Calculated properties

formula  symmetry  case  method  d_min(Mo–P), q = +1 [Å]  off-centre displacement of the Mo atom at charge +1 [Å]  d_min(Mo–P), q = 0 [Å]  off-centre displacement of the Mo atom at charge 0 [Å]  d_min(Mo–P), q = -1 [Å]  off-centre displacement of the Mo atom at charge -1 [Å]
InAl3P4  P-43m  Mo on Al's site, an ordered alloy  DD-RSH-CAM  2.38  0.01  2.43  0.01  2.46  0.01